Relaxed structures from a DFT study of these cases, among others:
- the reaction H(surface) + HF(g) → F(surface) + H2(g) on Si(110), with one H on each top Si atom, after replacing 0.8 H per nm² by F
- the reaction H(surface) + 1/2 F2(g) → F(surface) + 1/2 H2(g) on Si(110), with one H on each top Si atom, after replacing 0.8 H per nm² by F
- the removal of one surface atom as SiF(g) on Si(110), with one H on each top Si atom, after replacing 0.8 H per nm² by F
- the removal of one surface atom as SiH(g) on Si(110), with one H on each top Si atom
- the reaction H(surface) + HF(g) → F(surface) + H2(g) on Si(110), with one H on each top Si atom, after replacing 2.4 H per nm² by F
- the reaction H(surface) + 1/2 F2(g) → F(surface) + 1/2 H2(g) on Si(110), with one H on each top Si atom, after replacing 2.4 H per nm² by F
- the removal of one surface atom as SiF(g) on Si(110), with one H on each top Si atom, after replacing 2.4 H per nm² by F
- the removal of one surface atom as SiF2(g) on Si(110), with one H on each top Si atom, after replacing 2.4 H per nm² by F

They can include metastable forms and reference structures, such as a clean host or a free molecule. Learned potentials proposed many of the starting structures, and made any amorphous part.

The surface at one coverage (FH23Si60), relaxed in r2SCAN+rVV10 with the first 24 atoms held:
84
Lattice="11.531 0 0 0 10.8715 0 0 0 30" pbc="T T F"
H 0 0.874 2
H 3.844 0.874 2
H 7.687 0.874 2
H 1.922 3.203 2
H 5.766 3.203 2
H 9.609 3.203 2
H 0 6.309 2
H 3.844 6.309 2
H 7.687 6.309 2
H 1.922 8.639 2
H 5.766 8.639 2
H 9.609 8.639 2
Si 0 0 3.214
Si 3.844 0 3.214
Si 7.687 0 3.214
Si 1.922 4.077 3.214
Si 5.766 4.077 3.214
Si 9.609 4.077 3.214
Si 0 5.436 3.214
Si 3.844 5.436 3.214
Si 7.687 5.436 3.214
Si 1.922 9.513 3.214
Si 5.766 9.513 3.214
Si 9.609 9.513 3.214
Si 0.001 1.36 5.128
Si 3.844 1.361 5.126
Si 7.688 1.36 5.128
Si 1.922 2.719 5.129
Si 5.766 2.719 5.129
Si 9.61 2.718 5.129
Si 0 6.795 5.128
Si 3.844 6.795 5.128
Si 7.689 6.795 5.128
Si 1.922 8.152 5.127
Si 5.766 8.152 5.127
Si 9.61 8.154 5.128
Si 0.001 0.001 7.047
Si 7.689 0.001 7.047
Si 1.923 4.078 7.048
Si 5.768 4.078 7.048
Si 9.611 4.077 7.048
Si 0.001 5.437 7.047
Si 3.845 5.436 7.048
Si 7.689 5.437 7.047
Si 1.922 9.512 7.045
Si 5.768 9.512 7.045
Si 9.611 9.513 7.047
Si 3.845 10.867 7.04
Si 0.003 1.359 8.968
Si 3.846 1.363 8.954
Si 7.689 1.359 8.967
Si 1.922 2.72 8.969
Si 5.769 2.72 8.969
Si 9.611 2.718 8.968
Si 0.001 6.796 8.967
Si 3.846 6.792 8.97
Si 7.69 6.796 8.967
Si 1.926 8.152 8.963
Si 5.765 8.152 8.963
Si 9.611 8.156 8.968
Si 1.923 4.083 10.882
Si 5.768 4.083 10.882
Si 9.611 4.088 10.877
Si 0.004 5.428 10.877
Si 3.846 5.424 10.881
Si 7.688 5.428 10.877
Si 1.918 9.517 10.879
Si 5.774 9.517 10.879
Si 9.611 9.523 10.879
Si 0.001 10.866 10.88
Si 3.846 10.852 10.855
Si 7.691 10.866 10.88
H 0.001 0.867 12.093
H 7.691 0.866 12.093
H 1.919 3.208 12.092
H 5.773 3.208 12.092
H 9.611 3.215 12.09
H 0.001 6.303 12.089
H 3.846 6.301 12.091
H 7.691 6.303 12.089
H 1.925 8.642 12.091
H 5.766 8.642 12.091
H 9.611 8.649 12.092
F 3.846 0.939 12.16

The surface at one coverage (F3H21Si60), relaxed in r2SCAN+rVV10 with the first 24 atoms held:
84
Lattice="11.531 0 0 0 10.8715 0 0 0 30" pbc="T T F"
H 0 0.874 2
H 3.844 0.874 2
H 7.687 0.874 2
H 1.922 3.203 2
H 5.766 3.203 2
H 9.609 3.203 2
H 0 6.309 2
H 3.844 6.309 2
H 7.687 6.309 2
H 1.922 8.639 2
H 5.766 8.639 2
H 9.609 8.639 2
Si 0 0 3.214
Si 3.844 0 3.214
Si 7.687 0 3.214
Si 1.922 4.077 3.214
Si 5.766 4.077 3.214
Si 9.609 4.077 3.214
Si 0 5.436 3.214
Si 3.844 5.436 3.214
Si 7.687 5.436 3.214
Si 1.922 9.513 3.214
Si 5.766 9.513 3.214
Si 9.609 9.513 3.214
Si 0.001 1.36 5.127
Si 3.844 1.36 5.127
Si 7.688 1.36 5.127
Si 1.922 2.719 5.13
Si 5.766 2.718 5.128
Si 9.61 2.718 5.128
Si 0.001 6.794 5.129
Si 3.844 6.794 5.129
Si 7.688 6.796 5.127
Si 1.922 8.153 5.127
Si 5.765 8.153 5.128
Si 9.611 8.153 5.128
Si 0 0.002 7.046
Si 3.846 0.003 7.046
Si 1.923 4.077 7.05
Si 5.765 4.076 7.047
Si 9.612 4.076 7.047
Si 0.001 5.437 7.049
Si 3.845 5.437 7.049
Si 7.689 5.43 7.042
Si 1.923 9.518 7.042
Si 5.765 9.512 7.047
Si 9.612 9.512 7.047
Si 7.689 10.866 7.042
Si 0.004 1.361 8.965
Si 3.843 1.361 8.965
Si 7.689 1.357 8.959
Si 1.924 2.724 8.974
Si 5.769 2.718 8.966
Si 9.609 2.718 8.966
Si 0 6.793 8.971
Si 3.847 6.793 8.971
Si 7.689 6.795 8.959
Si 1.924 8.153 8.957
Si 5.768 8.155 8.967
Si 9.611 8.155 8.966
Si 3.852 -0.001 10.883
Si 11.526 -0.001 10.883
Si 1.923 4.093 10.885
Si 5.759 4.078 10.886
Si 9.619 4.078 10.885
Si 0.001 5.433 10.887
Si 3.846 5.433 10.887
Si 7.689 5.41 10.86
Si 1.923 9.537 10.857
Si 5.762 9.511 10.889
Si 9.616 9.511 10.889
Si 7.689 10.846 10.863
H 0.006 0.875 12.094
H 3.841 0.875 12.094
H 1.923 3.214 12.094
H 5.764 3.198 12.092
H 9.614 3.198 12.092
H 3.848 6.31 12.094
H 11.53 6.31 12.094
H 5.764 8.634 12.097
H 9.614 8.634 12.097
F 7.689 0.942 12.16
F 7.689 6.377 12.158
F 1.923 8.573 12.158

The surface at one coverage (F6H18Si60), relaxed in r2SCAN+rVV10 with the first 24 atoms held:
84
Lattice="11.531 0 0 0 10.8715 0 0 0 30" pbc="T T F"
H 0 0.874 2
H 3.844 0.874 2
H 7.687 0.874 2
H 1.922 3.203 2
H 5.766 3.203 2
H 9.609 3.203 2
H 0 6.309 2
H 3.844 6.309 2
H 7.687 6.309 2
H 1.922 8.639 2
H 5.766 8.639 2
H 9.609 8.639 2
Si 0 0 3.214
Si 3.844 0 3.214
Si 7.687 0 3.214
Si 1.922 4.077 3.214
Si 5.766 4.077 3.214
Si 9.609 4.077 3.214
Si 0 5.436 3.214
Si 3.844 5.436 3.214
Si 7.687 5.436 3.214
Si 1.922 9.513 3.214
Si 5.766 9.513 3.214
Si 9.609 9.513 3.214
Si 0.001 1.36 5.127
Si 3.844 1.36 5.127
Si 7.688 1.36 5.127
Si 1.922 2.718 5.129
Si 5.766 2.718 5.129
Si 9.61 2.718 5.129
Si 0.001 6.796 5.127
Si 3.844 6.796 5.127
Si 7.688 6.796 5.127
Si 1.922 8.154 5.129
Si 5.766 8.154 5.129
Si 9.61 8.154 5.129
Si 1.923 4.077 7.049
Si 5.767 4.077 7.049
Si 9.61 4.077 7.049
Si 0.001 5.434 7.043
Si 3.845 5.434 7.043
Si 7.688 5.434 7.043
Si 1.923 9.513 7.049
Si 5.767 9.513 7.049
Si 9.61 9.513 7.049
Si 0.001 10.87 7.043
Si 3.845 10.87 7.043
Si 7.688 10.87 7.043
Si 0.001 1.359 8.962
Si 3.845 1.359 8.962
Si 7.689 1.359 8.962
Si 1.923 2.722 8.969
Si 5.767 2.722 8.969
Si 9.611 2.722 8.969
Si 0.001 6.795 8.962
Si 3.845 6.795 8.962
Si 7.689 6.795 8.962
Si 1.923 8.158 8.969
Si 5.767 8.158 8.969
Si 9.611 8.158 8.969
Si 1.923 4.074 10.9
Si 5.767 4.074 10.9
Si 9.611 4.074 10.9
Si 0.001 5.417 10.869
Si 3.845 5.417 10.869
Si 7.689 5.417 10.869
Si 1.923 9.51 10.9
Si 5.767 9.51 10.9
Si 9.611 9.51 10.9
Si 0.001 10.853 10.869
Si 3.845 10.853 10.869
Si 7.689 10.853 10.869
H 1.923 3.19 12.101
H 5.767 3.19 12.101
H 9.61 3.19 12.101
H 1.923 8.626 12.101
H 5.767 8.626 12.102
H 9.61 8.626 12.101
F 0.001 0.956 12.157
F 3.845 0.956 12.157
F 7.689 0.955 12.157
F 0.001 6.391 12.157
F 3.845 6.391 12.157
F 7.689 6.391 12.157

The surface at one coverage (F9H15Si60), relaxed in r2SCAN+rVV10 with the first 24 atoms held:
84
Lattice="11.531 0 0 0 10.8715 0 0 0 30" pbc="T T F"
H 0 0.874 2
H 3.844 0.874 2
H 7.687 0.874 2
H 1.922 3.203 2
H 5.766 3.203 2
H 9.609 3.203 2
H 0 6.309 2
H 3.844 6.309 2
H 7.687 6.309 2
H 1.922 8.639 2
H 5.766 8.639 2
H 9.609 8.639 2
Si 0 0 3.214
Si 3.844 0 3.214
Si 7.687 0 3.214
Si 1.922 4.077 3.214
Si 5.766 4.077 3.214
Si 9.609 4.077 3.214
Si 0 5.436 3.214
Si 3.844 5.436 3.214
Si 7.687 5.436 3.214
Si 1.922 9.513 3.214
Si 5.766 9.513 3.214
Si 9.609 9.513 3.214
Si 0.001 1.361 5.127
Si 3.844 1.361 5.126
Si 7.688 1.361 5.127
Si 1.923 2.719 5.13
Si 5.765 2.719 5.13
Si 9.61 2.718 5.128
Si 0 6.794 5.127
Si 3.844 6.793 5.13
Si 7.689 6.795 5.127
Si 1.923 8.152 5.126
Si 5.765 8.152 5.126
Si 9.61 8.154 5.128
Si 3.845 0.001 7.043
Si 1.925 4.08 7.049
Si 5.765 4.08 7.049
Si 0 5.43 7.043
Si 7.69 5.43 7.042
Si 1.924 9.518 7.039
Si 5.766 9.518 7.039
Si 9.61 9.512 7.047
Si 0.001 10.869 7.043
Si 7.689 10.869 7.043
Si 9.61 4.07 7.052
Si 3.845 5.44 7.054
Si 0.006 1.349 8.967
Si 7.684 1.349 8.967
Si 3.845 1.364 8.961
Si 1.919 2.726 8.974
Si 5.771 2.726 8.974
Si 9.61 2.709 8.97
Si 0.002 6.792 8.958
Si 3.845 6.799 8.975
Si 7.688 6.792 8.958
Si 1.922 8.162 8.957
Si 5.768 8.162 8.957
Si 9.61 8.152 8.963
Si 1.928 4.107 10.89
Si 5.762 4.107 10.89
Si 9.611 4.056 10.899
Si 7.706 5.422 10.873
Si 11.515 5.422 10.873
Si 3.845 5.457 10.912
Si 1.923 9.524 10.884
Si 5.767 9.524 10.884
Si 9.611 9.483 10.903
Si 7.707 10.847 10.885
Si 11.514 10.848 10.885
Si 3.845 10.87 10.882
H 9.611 3.183 12.106
H 3.845 6.342 12.111
H 9.611 8.6 12.102
F 3.844 0.946 12.178
F 7.747 0.945 12.169
F 11.473 0.945 12.168
F 1.922 3.156 12.184
F 5.766 3.156 12.184
F 7.746 6.391 12.158
F 11.474 6.392 12.158
F 1.953 8.547 12.163
F 5.735 8.546 12.163

The surface at one coverage (F12H12Si60), relaxed in r2SCAN+rVV10 with the first 24 atoms held:
84
Lattice="11.531 0 0 0 10.8715 0 0 0 30" pbc="T T F"
H 0 0.874 2
H 3.844 0.874 2
H 7.687 0.874 2
H 1.922 3.203 2
H 5.766 3.203 2
H 9.609 3.203 2
H 0 6.309 2
H 3.844 6.309 2
H 7.687 6.309 2
H 1.922 8.639 2
H 5.766 8.639 2
H 9.609 8.639 2
Si 0 0 3.214
Si 3.844 0 3.214
Si 7.687 0 3.214
Si 1.922 4.077 3.214
Si 5.766 4.077 3.214
Si 9.609 4.077 3.214
Si 0 5.436 3.214
Si 3.844 5.436 3.214
Si 7.687 5.436 3.214
Si 1.922 9.513 3.214
Si 5.766 9.513 3.214
Si 9.609 9.513 3.214
Si 0.001 1.359 5.128
Si 3.844 1.359 5.128
Si 7.688 1.359 5.128
Si 1.922 2.718 5.128
Si 5.766 2.718 5.128
Si 9.61 2.718 5.128
Si 0.001 6.795 5.128
Si 3.844 6.795 5.128
Si 7.688 6.795 5.128
Si 1.922 8.153 5.128
Si 5.766 8.153 5.128
Si 9.61 8.153 5.128
Si 1.923 4.079 7.045
Si 5.767 4.079 7.045
Si 9.61 4.079 7.045
Si 0.001 5.434 7.045
Si 3.845 5.434 7.045
Si 7.689 5.434 7.045
Si 1.923 9.515 7.045
Si 5.767 9.515 7.045
Si 9.61 9.515 7.045
Si 0.001 10.869 7.045
Si 3.845 10.869 7.045
Si 7.689 10.869 7.045
Si 0.001 1.354 8.965
Si 3.845 1.354 8.965
Si 7.689 1.354 8.965
Si 1.923 2.722 8.964
Si 5.767 2.722 8.965
Si 9.61 2.722 8.965
Si 0.001 6.79 8.965
Si 3.845 6.79 8.965
Si 7.689 6.79 8.965
Si 1.923 8.158 8.965
Si 5.767 8.158 8.964
Si 9.61 8.158 8.964
Si 1.923 4.083 10.892
Si 5.767 4.084 10.892
Si 9.611 4.084 10.892
Si 0.002 5.428 10.892
Si 3.845 5.428 10.892
Si 7.689 5.428 10.891
Si 1.923 9.519 10.892
Si 5.767 9.519 10.892
Si 9.611 9.519 10.892
Si 0.001 10.863 10.891
Si 3.845 10.863 10.892
Si 7.689 10.863 10.892
F 0.001 0.946 12.179
F 3.845 0.946 12.179
F 7.688 0.946 12.18
F 1.923 3.127 12.178
F 5.766 3.127 12.178
F 9.61 3.127 12.178
F 0.001 6.382 12.18
F 3.844 6.382 12.18
F 7.688 6.382 12.179
F 1.923 8.563 12.178
F 5.766 8.563 12.178
F 9.61 8.563 12.178
